DFT results

SmPd2Ga in Pnma, no. 62
functional: r2SCAN
number of electrons in occupied 4p states per Ga atom: 2.3
band center ε_4p − E_F of occupied Ga states: -2.82 eV

Mo3Mn3N in Fd-3m, no. 227
functional: r2SCAN
number of electrons in occupied 4d states per Mo atom: 5.1
band center ε_4d − E_F of occupied Mo states: -2.62 eV
number of electrons in occupied 3d states per Mn atom: 5.7
band center ε_3d − E_F of occupied Mn states: -2.83 eV
number of electrons in occupied 2p states per N atom: 4.0
band center ε_2p − E_F of occupied N states: -6.50 eV

Ce4IrBr5 in C2/m, no. 12
functional: r2SCAN+U
number of electrons in occupied 5d states per Ce atom: 1.9
band center ε_5d − E_F of occupied Ce states: -3.02 eV
number of electrons in occupied 4f states per Ce atom: 1.2
band center ε_4f − E_F of occupied Ce states: -1.44 eV
number of electrons in occupied 5d states per Ir atom: 7.8
band center ε_5d − E_F of occupied Ir states: -3.18 eV

Ni2Pt5Ge in Pbam, no. 55
functional: r2SCAN
number of electrons in occupied 3d states per Ni atom: 8.7
band center ε_3d − E_F of occupied Ni states: -2.22 eV
number of electrons in occupied 5d states per Pt atom: 9.0
band center ε_5d − E_F of occupied Pt states: -3.65 eV
number of electrons in occupied 4s states per Ge atom: 1.4
band center ε_4s − E_F of occupied Ge states: -10.19 eV

YNiP in P-6m2
functional: r2SCAN
number of electrons in occupied 4d states per Y atom: 2.1
band center ε_4d − E_F of occupied Y states: -2.85 eV
number of electrons in occupied 3d states per Ni atom: 8.9
band center ε_3d − E_F of occupied Ni states: -2.04 eV
number of electrons in occupied 3p states per P atom: 4.0
band center ε_3p − E_F of occupied P states: -3.91 eV

FrBrCl3 in P1, no. 1
functional: r2SCAN+rVV10
number of electrons in occupied 4p states per Br atom: 4.9
barycentre of the filled part of the Br 4p band referenced to the valence band edge E_v: -2.00 eV
number of electrons in occupied 3p states per Cl atom: 5.3
barycentre of the filled part of the Cl 3p band referenced to the valence band edge E_v: -1.78 eV

La2Pt5Ga3 in Ibam
functional: r2SCAN
number of electrons in occupied 4s states per Ga atom: 1.2
band center ε_4s − E_F of occupied Ga states: -6.97 eV
number of electrons in occupied 4p states per Ga atom: 2.1
band center ε_4p − E_F of occupied Ga states: -3.54 eV

Sc6CO3N2 in C2/m
functional: r2SCAN
number of electrons in occupied 2p states per N atom: 4.2
band center ε_2p − E_F of occupied N states: -4.47 eV

LiGdW2O8 (lithium gadolinium double tungstate) in P2/c, no. 13
functional: r2SCAN
number of electrons in occupied 2p states per O atom: 4.8
barycentre of the filled part of the O 2p band referenced to the valence band edge E_v: -2.12 eV

CaBiSc2O6 in R3, no. 146
functional: r2SCAN
number of electrons in occupied 6s states per Bi atom: 1.5
barycentre of the filled part of the Bi 6s band referenced to the valence band edge E_v: -8.55 eV
number of electrons in occupied 6p states per Bi atom: 1.2
barycentre of the filled part of the Bi 6p band referenced to the valence band edge E_v: -4.21 eV
number of electrons in occupied 3d states per Sc atom: 1.2
barycentre of the filled part of the Sc 3d band referenced to the valence band edge E_v: -3.08 eV

TlThF5 in P21/c, no. 14
functional: r2SCAN
number of electrons in occupied 5f states per Th atom: 0.5
barycentre of the filled part of the Th 5f band referenced to the valence band edge E_v: -2.73 eV
number of electrons in occupied 2p states per F atom: 5.5
barycentre of the filled part of the F 2p band referenced to the valence band edge E_v: -2.52 eV

FePt2 in I4/mmm, no. 139
functional: r2SCAN
number of electrons in occupied 3d states per Fe atom: 6.5
band center ε_3d − E_F of occupied Fe states: -3.54 eV
number of electrons in occupied 5d states per Pt atom: 9.0
band center ε_5d − E_F of occupied Pt states: -3.53 eV

Rb5Nb3OF18 in I4cm
functional: r2SCAN
number of electrons in occupied 4p states per Rb atom: 6.0
barycentre of the filled part of the Rb 4p band referenced to the valence band edge E_v: -6.57 eV
number of electrons in occupied 4d states per Nb atom: 2.2
barycentre of the filled part of the Nb 4d band referenced to the valence band edge E_v: -3.32 eV
number of electrons in occupied 2p states per O atom: 4.8
barycentre of the filled part of the O 2p band referenced to the valence band edge E_v: -1.29 eV

In2SiF8 in C2/m, no. 12
functional: r2SCAN+rVV10
number of electrons in occupied 2p states per F atom: 5.6
barycentre of the filled part of the F 2p band referenced to the valence band edge E_v: -4.35 eV

Zn3WN4 in I-42m
functional: r2SCAN
number of electrons in occupied 3d states per Zn atom: 9.9
barycentre of the filled part of the Zn 3d band referenced to the valence band edge E_v: -5.50 eV
number of electrons in occupied 5d states per W atom: 3.6
barycentre of the filled part of the W 5d band referenced to the valence band edge E_v: -3.86 eV
number of electrons in occupied 2p states per N atom: 4.5
barycentre of the filled part of the N 2p band referenced to the valence band edge E_v: -2.91 eV

PaPu6O12 in R-3
functional: r2SCAN+U
number of electrons in occupied 6d states per Pa atom: 1.6
band center ε_6d − E_F of occupied Pa states: -5.49 eV
number of electrons in occupied 5f states per Pa atom: 1.5
band center ε_5f − E_F of occupied Pa states: -4.07 eV
number of electrons in occupied 6d states per Pu atom: 1.2
band center ε_6d − E_F of occupied Pu states: -4.85 eV

YCo2RhB2 in Cmmm, no. 65
functional: r2SCAN
number of electrons in occupied 4d states per Y atom: 2.1
band center ε_4d − E_F of occupied Y states: -2.96 eV
number of electrons in occupied 3d states per Co atom: 7.8
band center ε_3d − E_F of occupied Co states: -2.26 eV
number of electrons in occupied 4d states per Rh atom: 8.2
band center ε_4d − E_F of occupied Rh states: -3.52 eV

Y2PdPt3Ga4 in P-4m2, no. 115
functional: r2SCAN
number of electrons in occupied 4d states per Y atom: 1.9
band center ε_4d − E_F of occupied Y states: -2.72 eV
number of electrons in occupied 4d states per Pd atom: 9.2
band center ε_4d − E_F of occupied Pd states: -3.55 eV
number of electrons in occupied 5d states per Pt atom: 8.9
band center ε_5d − E_F of occupied Pt states: -3.78 eV

NaHgBF4 in C2/m, no. 12
functional: r2SCAN
number of electrons in occupied 5d states per Hg atom: 10
barycentre of the filled part of the Hg 5d band referenced to the valence band edge E_v: -5.39 eV
number of electrons in occupied 2p states per B atom: 0.8
barycentre of the filled part of the B 2p band referenced to the valence band edge E_v: -8.71 eV
number of electrons in occupied 2p states per F atom: 5.6
barycentre of the filled part of the F 2p band referenced to the valence band edge E_v: -6.45 eV

YMnInTe3 in Pnma, no. 62
functional: r2SCAN+rVV10
number of electrons in occupied 4d states per Y atom: 1.9
number of electrons in occupied 3d states per Mn atom: 5.4
barycentre of the filled part of the Mn 3d band referenced to the valence band edge E_v: -3.36 eV
number of electrons in occupied 5s states per In atom: 1.9
barycentre of the filled part of the In 5s band referenced to the valence band edge E_v: -3.40 eV
number of electrons in occupied 5p states per In atom: 1.1

ScZrIr2Ga4 in Amm2, no. 38
functional: r2SCAN
number of electrons in occupied 4s states per Ga atom: 1.1
band center ε_4s − E_F of occupied Ga states: -7.11 eV
number of electrons in occupied 4p states per Ga atom: 2.3
band center ε_4p − E_F of occupied Ga states: -3.47 eV

Ga(NH3)2Cl3 in C2/m, no. 12
functional: r2SCAN+rVV10
number of electrons in occupied 1s states per H atom: 0.4
barycentre of the filled part of the H 1s band referenced to the valence band edge E_v: -6.63 eV
number of electrons in occupied 3p states per Cl atom: 5.5
barycentre of the filled part of the Cl 3p band referenced to the valence band edge E_v: -1.22 eV

Ba3GaSb2O9 in P-3m1, no. 164
functional: r2SCAN
number of electrons in occupied 5p states per Ba atom: 5.9
band center ε_5p − E_F of occupied Ba states: -13.06 eV
number of electrons in occupied 4s states per Ga atom: 0.6
band center ε_4s − E_F of occupied Ga states: -8.19 eV
number of electrons in occupied 4p states per Ga atom: 0.7
band center ε_4p − E_F of occupied Ga states: -6.44 eV

LaNi6Ge4 in P-6m2, no. 187
functional: r2SCAN
number of electrons in occupied 4s states per Ge atom: 1.4
band center ε_4s − E_F of occupied Ge states: -9.44 eV
number of electrons in occupied 4p states per Ge atom: 3.0
band center ε_4p − E_F of occupied Ge states: -4.07 eV

Sr2RhIrSn4 in Amm2, no. 38
functional: r2SCAN
number of electrons in occupied 5p states per Sn atom: 2.9
band center ε_5p − E_F of occupied Sn states: -2.92 eV

LiTlRuCl6 in P312, no. 149
functional: r2SCAN+rVV10
number of electrons in occupied 6s states per Tl atom: 1.9
barycentre of the filled part of the Tl 6s band referenced to the valence band edge E_v: -3.47 eV
number of electrons in occupied 6p states per Tl atom: 0.8
number of electrons in occupied 4d states per Ru atom: 6.3
barycentre of the filled part of the Ru 4d band referenced to the valence band edge E_v: -3.29 eV
number of electrons in occupied 3p states per Cl atom: 5.4

LiGe2VO6 in P21/c, no. 14
functional: r2SCAN+U
number of electrons in occupied 2p states per O atom: 5.1
barycentre of the filled part of the O 2p band referenced to the valence band edge E_v: -4.22 eV

Hf2ZrN2 in R-3m, no. 166
functional: r2SCAN
number of electrons in occupied 5d states per Hf atom: 2.7
band center ε_5d − E_F of occupied Hf states: -2.29 eV
number of electrons in occupied 4d states per Zr atom: 2.5
band center ε_4d − E_F of occupied Zr states: -4.21 eV
number of electrons in occupied 2p states per N atom: 4.1
band center ε_2p − E_F of occupied N states: -5.30 eV

PtOF2 in Pca21
functional: r2SCAN+rVV10
number of electrons in occupied 5d states per Pt atom: 7.5
barycentre of the filled part of the Pt 5d band referenced to the valence band edge E_v: -4.00 eV
number of electrons in occupied 2p states per O atom: 4.8
barycentre of the filled part of the O 2p band referenced to the valence band edge E_v: -4.66 eV
number of electrons in occupied 2p states per F atom: 5.5
barycentre of the filled part of the F 2p band referenced to the valence band edge E_v: -3.83 eV

NaAg2TcCl8 in P2/m, no. 10
functional: r2SCAN+rVV10
number of electrons in occupied 4d states per Ag atom: 9.7
band center ε_4d − E_F of occupied Ag states: -2.78 eV
number of electrons in occupied 4d states per Tc atom: 5.1
band center ε_4d − E_F of occupied Tc states: -3.58 eV
number of electrons in occupied 3p states per Cl atom: 5.4
band center ε_3p − E_F of occupied Cl states: -2.94 eV

Zr4Cu3 in I4/mmm, no. 139
functional: r2SCAN
number of electrons in occupied 4d states per Zr atom: 3.2
band center ε_4d − E_F of occupied Zr states: -1.67 eV
number of electrons in occupied 3d states per Cu atom: 9.7
band center ε_3d − E_F of occupied Cu states: -3.39 eV

LiZnNiF6 in P42nm, no. 102
functional: r2SCAN+U
number of electrons in occupied 3d states per Zn atom: 9.9
barycentre of the filled part of the Zn 3d band referenced to the valence band edge E_v: -3.24 eV
number of electrons in occupied 3d states per Ni atom: 7.9
barycentre of the filled part of the Ni 3d band referenced to the valence band edge E_v: -3.27 eV
number of electrons in occupied 2p states per F atom: 5.7
barycentre of the filled part of the F 2p band referenced to the valence band edge E_v: -2.92 eV